MnCu2Al Heusler alloy (Fm-3m) by r2SCAN -> average DOS within approximately ±0.4 eV of the Fermi level 0.333 states/eV per atom, degree of spin polarisation around EF -8.57 %, maximum atom-resolved spin moment 3.730 Bohr magnetons; vs experiment: ordered moment = 4 μB (Heusler, for Mn)
MgLaPd2Al (P4/nmm), (100) surface, 10.7 Å film by r2SCAN -> average DOS within approximately ±0.2 eV of the Fermi level 0.579 states/eV per atom
MgCd3Hg2S6 (Cm), Al substituting for Hg (site 1 of 2), 1 in 6 by r2SCAN -> substitutional energy -1.59 eV
BaNbRhO6 (P312) by r2SCAN -> maximum atom-resolved spin moment 0.999 Bohr magnetons
Ga3NbZr4 (I4/mcm), (1 0 1) surface, d_slab = 7.0 Å by HSE06 -> vacuum work function 3.72 eV
Bi2CTi6 (I4/mmm), (1 0 1) surface, d_slab = 4.8 Å by PBEsol -> surface energy per unit area 1.31 J/m²
SeTe7Zn8 (Pmm2) by r2SCAN -> lattice parameter a 4.287 Å, b 8.578 Å, unit-cell edge length c 12.09 Å, crystal density 5.586 g/cm³, mean nearest-neighbor separation 2.598 Å, average bond length from Zn to its 4 closest atoms 2.624 Å
Pd5S2 (P-1), substitutional Cu impurity at the Pd site (Cu_{Pd}) (10-fold site), site fraction 1/20 by PBEsol (remark: doubtful: the average over energy may be far from the value at the Fermi level itself, and can even change the other way) -> average DOS within approximately ±0.4 eV of the Fermi level 0.583 states/eV per atom
GaOSc3 (Cmcm), (1 1 0) surface, d_slab = 6.4 Å by PBEsol -> average DOS within approximately ±0.2 eV of the Fermi level 1.135 states/eV per atom
SrMnZrN3, (110) film, about 9 Å thick (on the ordered crystal's own axes) by HSE06 -> maximum atom-resolved spin moment 2.485 Bohr magnetons
Ir2Si (Pnma), Cu substituting for Si, 25% Cu by r2SCAN -> average DOS within approximately ±0.4 eV of the Fermi level 0.567 states/eV per atom
Co5Hf4Zr (P4/mmm) by PBEsol -> mean atomic volume 15.2 A^3/atom
AlCa4Sn3 (I4/mcm), (1 0 1) surface, d_slab = 5.3 Å by LDA (remark: doubtful: it includes the strain energy of another functional's geometry) -> surface energy per unit area 0.81 J/m²
Bi2Ga2Sn (I4/mmm) by MACE-MPA-0 (machine-learned potential) -> c11 36.39 GPa, c12 40.24 GPa, c13 36.83 GPa, c33 51.58 GPa, c44 -6.61 GPa
CaCoGa4Ni2 (R-3m), (11-20) surface, d_slab = 10.0 Å by HSE12s -> vacuum work function 4.23 eV
Cu3FeHf4 (Pmmm), substitutional Cd impurity at the Cu site (Cd_{Cu}) (next to 4 Cu, 2 Fe and 8 Hf), site fraction 1/12 by PET-MAD-S 1.6 (machine-learned potential) -> substitutional energy 1.06 eV
Hg3In2Mg3TlY3 (Imm2) by r2SCAN -> computed bandgap 0.00 eV
Y5SbBi4 (Immm) by r²SCAN+SOC (remark: doubtful: it includes the strain energy of another functional's geometry) -> ΔEf -1.18 eV/atom
InGa3N4 (I-42m), (100) surface, 6.9 Å film by r²SCAN+rVV10 (remark: doubtful: it includes the strain energy of another functional's geometry) -> surface energy per unit area 2.83 J/m²
AlLuO8Ta2 (P2) by OFR2 -> electron effective mass m* 2.33 m_e
Bi2Hf3Pd4Sb2 (Fmm2), neutral native Hf interstitial (Hf_{i}), 33-atom supercell, referenced to the pure elements by r²SCAN+SOC (remark: doubtful: it includes the strain energy of another functional's geometry) -> defect formation energy 1.06 eV
SrCO3 (P21/m), (010) surface, 10.1 Å film by TPSS (remark: doubtful: it includes the strain energy of another functional's geometry) -> surface energy per unit area 0.61 J/m²
C5Hf4Ti, (100) slab, ~7 Å slab cut parallel to {310} of the cubic parent structure, with Si occupying the outermost C sites by r2SCAN -> average DOS within approximately ±0.2 eV of the Fermi level 0.337 states/eV per atom
Au5Hf (Cmmm) by PET-OMat-S (machine-learned potential) -> mean atomic volume 18.4 A^3/atom
PtRhV6 (Pm-3), substitutional Ir impurity at the Rh site (Ir_{Rh}), site fraction 1/4 by r2SCAN -> lattice parameter a 4.766 Å, average distance from the dopant site to its 12 nearest neighbors 2.657 Å, per-atom volume change ΔV/V0 0.066 %
In3NSb2 (I-4m2), neutral In-site vacancy (V_{In}) (next to 4 Sb), 30-atom host supercell by r2SCAN -> average DOS within approximately ±0.4 eV of the Fermi level 0.237 states/eV per atom
Mo2S10W3 (Cm) by r²SCAN+D3(BJ) -> mean spacing of neighbouring layers 6.174 Å
Ta2VW3 (P4/mmm), (110) surface, 8.9 Å film by PBEsol -> average DOS within approximately ±0.2 eV of the Fermi level 0.898 states/eV per atom
Sb2S3 (P-1), Pb substituting for Sb (site 3 of 4), 1 in 16 by r²SCAN+D3(BJ) (remark: doubtful: the cells may differ in a second way, such as a distortion that only some of them made, so their differences needn't come from the stated change) -> per-atom volume change ΔV/V0 -4.153 %
Mg2O8V3 (C2/m), (1 0 0) surface, d_slab = 9.8 Å by r2SCAN -> maximum atom-resolved spin moment 0.872 Bohr magnetons
Au3Pd (Pmm2), neutral Pd-site vacancy (V_{Pd}), 32-atom host supercell by r2SCAN -> average DOS within approximately ±0.4 eV of the Fermi level 0.331 states/eV per atom
AlGaN4Sc2 (Pm), neutral N-site vacancy (V_{N}) (next to 1 Al, 2 Ga and 1 Sc), 32-atom host supercell by r2SCAN -> total spin moment per cell 1 Bohr magnetons, maximum atom-resolved spin moment 0.088 Bohr magnetons